DFT results

SnHfO4 (Cmmm) by DFT (PBE) -> electron effective mass 0.32 m_e